First-principles data

Within DFT-PBEsol, B33 HfPt in Cmcm (r2SCAN structure, axes a < c < b) (remark: the lattice has imaginary phonons at 295 K in one or more functionals) is found to have a specific Sharvin conductance, (001) plane of 0.378 ×10¹⁵ S/m², a specific Sharvin conductance, (100) plane of 0.496 ×10¹⁵ S/m², a specific Sharvin conductance, (010) plane of 0.416 ×10¹⁵ S/m², a specific Sharvin conductance, (110) plane of 0.495 ×10¹⁵ S/m², a specific Sharvin conductance, (101) plane of 0.493 ×10¹⁵ S/m² and a specific Sharvin conductance, (011) plane of 0.386 ×10¹⁵ S/m². cubic La4Sb3 in I-43d (r2SCAN lattice parameters and atomic positions) was studied in DFT-PBEsol (remark: without dispersion, so weakly bound layers or chains may lie too far apart), where its specific Sharvin conductance, (001) plane equals 0.293 ×10¹⁵ S/m², its specific Sharvin conductance, (110) plane equals 0.281 ×10¹⁵ S/m² and its specific Sharvin conductance, (111) plane equals 0.286 ×10¹⁵ S/m². cubic ZrC (r2SCAN lattice parameters and atomic positions) was studied in DFT (r2SCAN), where its specific Sharvin conductance, (001) plane equals 0.219 ×10¹⁵ S/m², its specific Sharvin conductance, (110) plane equals 0.231 ×10¹⁵ S/m² and its specific Sharvin conductance, (111) plane equals 0.241 ×10¹⁵ S/m². tetragonal Mg in I4/mmm (r2SCAN lattice parameters and atomic positions) was studied in DFT (r2SCAN) (remark: in the main functional it relaxed into a higher symmetry; the lattice has imaginary phonons at 295 K in one or more functionals), where its specific Sharvin conductance, (001) plane equals 0.921 ×10¹⁵ S/m², its specific Sharvin conductance, (100) plane equals 0.921 ×10¹⁵ S/m², its specific Sharvin conductance, (110) plane equals 0.922 ×10¹⁵ S/m², its specific Sharvin conductance, (101) plane equals 0.921 ×10¹⁵ S/m² and its specific Sharvin conductance, (111) plane equals 0.922 ×10¹⁵ S/m². cubic ordered Mg0.5Zn0.5Ag in Fm-3m (r2SCAN lattice parameters and atomic positions) was studied in DFT (r2SCAN), where its specific Sharvin conductance, (001) plane equals 0.851 ×10¹⁵ S/m², its specific Sharvin conductance, (110) plane equals 0.835 ×10¹⁵ S/m² and its specific Sharvin conductance, (111) plane equals 0.873 ×10¹⁵ S/m². Within DFT (r2SCAN), orthorhombic NbPSe in Immm (crystal structure from r²SCAN, cell edges a, b, c in order of increasing length) is found to have a specific Sharvin conductance, (111) plane of 0.347 ×10¹⁵ S/m². Within hybrid DFT (HSE06), hexagonal K2Ni12As7 in P-6 (r2SCAN lattice parameters and atomic positions) is found to have a specific Sharvin conductance, (0001) plane of 0.560 ×10¹⁵ S/m², a specific Sharvin conductance, (10-10) plane of 0.221 ×10¹⁵ S/m², a specific Sharvin conductance, (11-20) plane of 0.219 ×10¹⁵ S/m² and a specific Sharvin conductance, (10-11) plane of 0.514 ×10¹⁵ S/m². orthorhombic Y3Pt2Ga9 in Immm (crystal structure from r²SCAN, cell edges a, b, c in order of increasing length) was studied in r2SCAN + SOC, where its specific Sharvin conductance, (001) plane equals 0.243 ×10¹⁵ S/m², its specific Sharvin conductance, (100) plane equals 0.426 ×10¹⁵ S/m², its specific Sharvin conductance, (010) plane equals 0.371 ×10¹⁵ S/m², its specific Sharvin conductance, (110) plane equals 0.421 ×10¹⁵ S/m², its specific Sharvin conductance, (101) plane equals 0.410 ×10¹⁵ S/m² and its specific Sharvin conductance, (011) plane equals 0.345 ×10¹⁵ S/m². Within DFT-PBEsol, hexagonal Zr4Al3 in P6/mmm (remark: not checked against measurements) is found to have a specific Sharvin conductance, (0001) plane of 0.541 ×10¹⁵ S/m², a specific Sharvin conductance, (10-10) plane of 0.390 ×10¹⁵ S/m², a specific Sharvin conductance, (11-20) plane of 0.388 ×10¹⁵ S/m², a specific Sharvin conductance, (10-11) plane of 0.528 ×10¹⁵ S/m² and a ⟨G/A⟩ in the ballistic limit, averaged over all plane normals of 0.486 ×10¹⁵ S/m². Within DFT-PBEsol, 1T-RhTe2 (r2SCAN lattice parameters and atomic positions) (remark: without dispersion, so weakly bound layers or chains may lie too far apart) is found to have a specific Sharvin conductance, (0001) plane of 0.441 ×10¹⁵ S/m², a specific Sharvin conductance, (10-10) plane of 0.611 ×10¹⁵ S/m², a specific Sharvin conductance, (11-20) plane of 0.611 ×10¹⁵ S/m² and a specific Sharvin conductance, (10-11) plane of 0.568 ×10¹⁵ S/m². Within RPBE, orthorhombic RuSb in Pnma (remark: not checked against measurements) is found to have a specific Sharvin conductance, (001) plane of 0.554 ×10¹⁵ S/m², a specific Sharvin conductance, (100) plane of 0.528 ×10¹⁵ S/m², a specific Sharvin conductance, (010) plane of 0.697 ×10¹⁵ S/m², a specific Sharvin conductance, (110) plane of 0.680 ×10¹⁵ S/m², a specific Sharvin conductance, (101) plane of 0.511 ×10¹⁵ S/m² and a specific Sharvin conductance, (011) plane of 0.701 ×10¹⁵ S/m². Within DFT (r2SCAN), NiAsSe in P213 (r2SCAN structure) is found to have a specific Sharvin conductance, (001) plane of 0.489 ×10¹⁵ S/m², a specific Sharvin conductance, (110) plane of 0.443 ×10¹⁵ S/m² and a specific Sharvin conductance, (111) plane of 0.452 ×10¹⁵ S/m².